When Ag2CdSnSSe3 (space group Aem2, no. 39) is calculated with r²SCAN, the calculated E_gap is 0.00 eV.
When Y3Co3Sn (space group Cmcm) is calculated with PBEsol (remark: doubtful: two programs disagree under PBEsol), the magnetic moment per atom is 0.17 μ_B/atom.
When Zr2Sn (space group P4/nmm) (on the lattice of Zr2Ge) is calculated with HSE06, the calculated E_gap is 0.00 eV.
When TiPt2Al (space group Fm-3m, no. 225) is calculated with PBEsol, the density of states N(E) averaged over approximately EF ± 0.2 eV is 0.843 states/eV per atom and the Fermi-surface average of vF is 3.925 10⁵ m/s.